With DFT-r2SCAN, we obtain for interstitial C near the polar-face SiO₂/4H-SiC interfaces, model 3 (a-SiO₂/4H-SiC(000-1) (C face), interface 2, 0.6 Å into the a-SiO₂, q = +2: 1 C + 1 O neighbours, q = -2: 1 C + 1 H + 1 O + 1 Si neighbours) (remark: one site in one model; one charge is only metastable; includes a wider rearrangement of the stack; a charge may be bound only by the small cell; the same calculation in HSE06 missed its lab check) a trap energy ET − EV for the 0/-1 transition, with EV of 4H-SiC of 3.09 eV.